Calculated properties

formula & symmetry & system & theory & remark & result & measured \\
\hline
AgCuGa2Se4 & I-4 & interstitial H & r2SCAN with HSE06 band edges & - & transition level (+/-) above E$_v$ 1.12 eV; transition level (+/-) below E$_c$ 0.18 eV & - \\
CuSi$_4$Zr$_4$ & C2/m, #12 & (001) surface, ZrSi termination above ZrSi and Cu & DFT (r2SCAN) & - & outward shift δz of outer Zr atoms with respect to mid-slab -0.09 Å; outward shift δz of outer Si atoms with respect to mid-slab 0.07 Å & - \\
AsO$_6$Y$_3$ & Cmc2$_1$, #36 & (110) surface, O termination above As, from the bulk band edges & DFT (r2SCAN) & - & electron affinity (EA) 1.39 eV & - \\
CdNa$_4$P$_2$ & R-3m, #166 & (0001) surface, Na termination above P, from the bulk band edges & hybrid DFT (HSE06) & - & electron affinity (EA) 2.15 eV & - \\
CdMg$_2$Se$_3$ & Cc, #9 & (010) surface, MgCdSe$_2$ termination above Mg$_2$Se$_2$, from the bulk band edges & r2SCAN+rVV10 & - & electron affinity (EA) 4.05 eV & - \\
CdCsO$_9$P$_3$ & Pnma, #62 & antisite Cd on the Cs sublattice & r2SCAN with HSE06 band edges & - & photoluminescence linewidth at room temperature for recombination of a valence-band hole with the defect in charge state 0 0.80 eV & - \\
MgCu2-type Al$_2$Tb & - & (110) surface, half a layer of Al termination above TbAl & DFT (r2SCAN) & - & work function φ 3.94 eV & - \\
ClCoTe & C2/m, #12 & - & r2SCAN+rVV10 & - & formation energy from the elements -0.51 eV/atom & - \\
BaSi(PO4)2 & C2/m & Mn on Si's site & r2SCAN with HSE06 band edges & - & number of unpaired spins in charge state 0 3; number of unpaired spins in charge state -1 4; number of unpaired spins in charge state -2 5 & - \\
CrB-type BNb & - & (010) surface, Nb termination above B & DFT (r2SCAN) & - & work function φ 3.92 eV & BNb (Cmcm): work function = 3.61 eV (298 K) \\
4H-CSi & P6$_3$mc, #186 & complex of substitutional N on the C site and O in an interstitial position & hybrid DFT (HSE06) & - & pairing energy (energy cost of separating the pair) for p-type limit, E$_F$ = E$_v$ 0.01 eV; pairing energy (energy cost of separating the pair) for E$_F$ = E$_v$ + E$_g$/2 0.38 eV; pairing energy (energy cost of separating the pair) for n-type limit, E$_F$ = E$_c$ 1.58 eV; pairing energy (energy cost of separating the pair) for neutral defects 0.82 eV & - \\
Ca3ZnO4 & P4/mmm & (210) surface, ending in CaZnO2 over Ca2O2, from the bulk band edges & hybrid DFT (HSE06) & - & electron affinity (EA) 0.87 eV & - \\
CuEuIn$_4$ & Cmcm, #63 & (112) surface, In termination above Cu & DFT (r2SCAN) & - & outward shift δz of outer In atoms with respect to mid-slab 0.02 Å & - \\
sinoite (N$_2$OSi$_2$) & - & complex of a N monovacancy and H in an interstitial position & hybrid DFT (HSE06) & v_N–H_i can rearrange into a lower defect & net magnetic moment of the defect with charge +2 0 μB; net magnetic moment of the defect with charge -2 0 μB & - \\
β-Li2TiO3 & C2/c & (13-3) surface, ending in Li2TiO3 over Li2TiO3 & DFT (r2SCAN) & - & energy of occupied surface states above the valence band maximum 0.22 eV; mean of the two principal surface stresses (tension positive) 1.7 N/m & - \\
Au$_4$PdSr & P-6m2, #187 & (10-11) surface, Au termination above Au and SrAu$_2$ and, on the other side, Pd termination above SrAu$_2$ & DFT (r2SCAN) & - & average surface energy 1.05 J/m2; average of the principal surface stresses (mean of both faces, tension positive) 0.9 N/m & - \\
OZn & - & complex of substitutional F on the O site and H in an interstitial position & hybrid DFT (HSE06) & F_O–H_i(+2) is lower with its parts further apart & pairing energy (energy cost of separating the pair) for p-type limit, E$_F$ = E$_v$ -0.51 eV; pairing energy (energy cost of separating the pair) for E$_F$ = E$_v$ + E$_g$/2 -0.51 eV & - \\
EuI$_4$Yb & P2/m, #10 & - & hybrid DFT (HSE06) & - & calculated electronic band gap of a single layer 2.93 eV & - \\
V2Se3 & P21/m & neutral Se vacancy, site 2e at 0.74 0.25 -0.0, Se-rich & DFT (r2SCAN) & - & formation energy 2.64 eV & - \\
ordered Sr$_{0.25}$Ca$_{0.75}$Te & Cmmm, #65 & substitutional La on the Sr site, optimal growth conditions for forming the defect & r2SCAN+rVV10 with HSE06 band edges & - & formation energy (E$_F$ = E$_g$/2) -0.59 eV & - \\
CuK$_2$N$_6$O$_{12}$Sr & Fmmm, #69 & (010) surface, N termination above K$_2$O$_4$, from the bulk band edges & DFT (r2SCAN) & - & ionization potential (IP) 4.97 eV & - \\
CaAg2SiSe4 & I222 & Ag vacancy & hybrid DFT (HSE06) & - & acceptor level (0/-) above E$_v$ 0.02 eV; acceptor level (0/-) below E$_c$ 0.78 eV & - \\
In$_4$S$_4$Sn & Pa-3, #205 & neutral Sn monovacancy, μ_Sn at the Sn-rich limit & r2SCAN+rVV10 & - & variation of the total magnetic moment 0.0 μB & - \\
ordered Mg$_{0.4}$Cd$_{0.6}$Se & I-4m2, #119 & (1110) surface, Mg$_2$Cd$_3$Se$_5$ termination above Mg$_2$Cd$_3$Se$_5$, from the bulk band edges & r2SCAN+rVV10 & - & ionization potential (IP) 6.19 eV & - \\